ScInZnSe$_{3}$(100) [P2$_{1}$/m], 14.6 Å slab by r2SCAN → electron affinity χ 3.81 eV
Hf4Ta2Al3C3 [C2/c] by PBEsol → average DOS within approximately ±0.4 eV of the Fermi level 0.325 states/eV per atom
NaSnF$_{2}$Br(010) [P2$_{1}$/m], 6.1 Å slab by HSE12s → ionization potential (IP) 6.16 eV
Ti4Cu9Ag3 [Pm-3m] by r2SCAN (remark: doubtful: the cell and its end members may not have kept one structure) → enthalpy of mixing ΔH$_{mix}$ from the Fm-3m end members TiCu$_{3}$ and TiAg$_{3}$ 15.76 meV per atom
Pt5Zn6 [Immm], neutral O interstitial, 33-atom cell, Zn-rich by HSE06 (remark: doubtful: it includes the strain energy of another functional's geometry) → E$_{form}$ 0.15 eV
NiFe, (110) film, about 9 Å thick ({100} on the underlying cubic axes) by vdW-DF-cx → net spin moment 1.67 μB per atom
MoTlOI$_{4}$ [C2], two-dimensional structure, 1L nanosheet by LDA (remark: not the ground state) → workfunction 5.40 eV
IrIn$_{3}$(110) [Pnma], 13.9 Å slab by vdW-DF3-opt1 → workfunction 4.44 eV
ScTaRuIr [F-43m], neutral Ta vacancy defect, 32 atoms per supercell, pure elements as reference by OFR2 (remark: doubtful: it includes the strain energy of another functional's geometry) → E$_{form}$ 0.96 eV
ZrTa$_{2}$WC$_{4}$(100) [I-4m2], 4.5 Å slab by r2SCAN+SOC → workfunction 3.09 eV
CoMoP$_{2}$ [P6$_{3}$/mmc], neutral antisite Mo on the P sublattice, cell size N$_{atoms}$ = 32 by PBEsol → average DOS within approximately ±0.4 eV of the Fermi level 0.393 states/eV per atom
La12AgAl3 [P4/mmm], Ga substituting for Al (site 2 of 2), 1 in 6 by r2SCAN → lattice parameter a 4.968 Å, lattice constant c 20.01 Å, avg. dopant–NN distance (12 neighbors) 3.501 Å, relative change in mean atomic volume -0.378 %
CaPt$_{2}$Au$_{4}$ [I4/mmm] by LDA → average DOS within approximately ±0.4 eV of the Fermi level 0.443 states/eV per atom
Ag2CdSnS2Se2 [P1] by HSE06 → volume 26.5 A^3/atom
ScAsSe(001) [Pnma], 18.1 Å slab by PBEsol → electron affinity χ 4.30 eV
MoIr$_{2}$Al [P4/mmm], substitutional Ru impurity at the Ir site, 1 out of 16 by PBEsol → average DOS within approximately ±0.4 eV of the Fermi level 0.358 states/eV per atom
La$_{2}$Ru$_{2}$GeSi [P4mm], neutral Ru self-interstitial, 24 atoms per supercell, pure elements as reference by r2SCAN → E$_{form}$ 1.11 eV
Be$_{3}$ZnTeS$_{3}$ [R3m] by LDA → calculated band gap E$_{g}$ 1.42 eV
Hf$_{4}$PdGa [P4/mcc], substitutional Ag impurity at the Pd site, 1 out of 4 by PBEsol → substitution energy E$_{sub}$ 1.61 eV
TiMoSeTe$_{3}$ [C2/m], two-dimensional structure, 1L nanosheet by r2SCAN+rVV10 → ΔH$_{f}$ -0.49 eV per atom
LaAlB$_{2}$O$_{6}$ [R-3] by HSE06 → calculated widest DOS gap near the Fermi level E$_{F}$ 7.114 eV, calculated ε(lowest unoccupied) − ε(highest occupied) 7.114 eV
Ru$_{2}$ZnAl$_{3}$(101) [P4/mmm], 11.7 Å slab by r2SCAN+SOC → surface energy 2.43 J/m²
YAlSn$_{2}$ [P4/mmm], neutral antisite Y on the Al sublattice, 32 atoms per supercell, pure elements as reference by MACE-MPA-0 (machine-learned potential) → E$_{form}$ -0.95 eV
MgAg$_{2}$Al$_{2}$ [P-1] by PBEsol → volume 17.2 A^3/atom